Simulation summary

Q: What does HSEsol give for SnGe3 (R3m)?
A: The average DOS within approximately ±0.2 eV of the Fermi level is 0.018 states/eV per atom.

Q: What does WC give for TiV₂SiC₄ (P3m1) (+2.25% axial strain in the [0001] direction)?
A: The average DOS within approximately ±0.2 eV of the Fermi level is 0.555 states/eV per atom, the energy relative to the unstrained structure is 4.098 meV per atom and the σ_uniaxial (tensile > 0) is 5.312 GPa.